Within ωB97M-V//ωB97X-D3(BJ), the gas-phase ion-pair formation e⁻ + Fe(CO)3(NMe3) → Fe(CO)3⁻ + NMe3⁺ + e⁻ (remark: not checked against measurements; far from the other functionals; a ground state's spin is unsure) is found to have a thermochemical threshold at 0 K of 7.71 eV.

Within CCSD(T)//ωB97X-D3(BJ), the polar dissociation of an isolated SiH2FI molecule to SiH2I⁺ and F⁻ by electron impact (remark: not checked against measurements) is found to have a thermochemical threshold at 0 K of 10.69 eV.

Within r2SCAN-D4//ωB97X-D3(BJ), the gas-phase EI fragmentation GeCl(OH) + e⁻ → [Ge(OH)]⁺ + Cl + 2e⁻ (remark: not checked against measurements) is found to have a thermochemical threshold at 0 K of 11.30 eV.

the gas-phase dissociative electron attachment e⁻ + SiMe(OH)3 → SiMe(OH)2⁻ + OH was studied in CCSD(T)//ωB97X-D3(BJ) (remark: not checked against measurements), where its thermochemical threshold at 0 K equals 4.76 eV.

Within CCSD(T)//ωB97X-D3(BJ), the gas-phase ion-pair formation e⁻ + SeH(NHMe) → SeH⁻ + NHMe⁺ (rearranged) + e⁻ (remark: not checked against measurements) is found to have a thermochemical threshold at 0 K of 6.03 eV.

Within B2GP-PLYP-D3(BJ)//ωB97X-D3(BJ), gas-phase dissociative attachment (e + InO(OH) → OH + InO⁻) (remark: not checked against measurements) is found to have a thermochemical threshold at 0 K of 0.69 eV.

Within B2GP-PLYP-D3(BJ)//ωB97X-D3(BJ), the gas-phase ion-pair formation e⁻ + Hmmp → CH3OCHC(CH3)2OH⁺ + H⁻ + e⁻ (parent molecule: 1-methoxy-2-methyl-2-propanol) (remark: not checked against measurements) is found to have a thermochemical threshold at 0 K of 9.76 eV.

Within ωB97M-V//ωB97X-D3(BJ), the polar dissociation of an isolated WCl4(NH2) molecule to WCl3(NH2)⁺ and Cl⁻ by electron impact (remark: not checked against measurements) is found to have a thermochemical threshold at 0 K of 7.13 eV.

the gas-phase dissociative ionization e⁻ + Al(tBu) → Al + tBu⁺ + 2 e⁻ was studied in ωB97M-V//ωB97X-D3(BJ) (remark: not checked against measurements), where its thermochemical threshold at 0 K equals 9.12 eV.

Within CCSD(T)//ωB97X-D3(BJ), the gas-phase dissociative electron attachment e⁻ + SiH2(OMe2) → SiH(OMe2) + H⁻ (remark: not checked against measurements) is found to have a thermochemical threshold at 0 K of 2.59 eV.

the electron-induced loss of a singly charged hydrogen cation from gas-phase NHCl2 leaving neutral NCl2 and 2 free electrons was studied in PBE0-D3(BJ)//ωB97X-D3(BJ) (remark: not checked against measurements), where its thermochemical threshold at 0 K equals 16.81 eV.

Within CCSD(T)//ωB97X-D3(BJ), the gas-phase ion-pair formation e⁻ + NC4H8 → C4H7N⁺ (SMILES C1=NCCC1) + H⁻ + e⁻ (parent molecule: the neutral radical of the pyrrolidino ligand) (remark: not checked against measurements) is found to have a thermochemical threshold at 0 K of 9.71 eV.